Simulation summary

We ran DFT (PBEsol) on A15 niobium-germanium (remark: doubtful: the average over energy may be far from the value at the Fermi level itself, and can even change the other way) and found that its density of states within about 0.4 eV of the Fermi level is 1.019 states/eV per atom.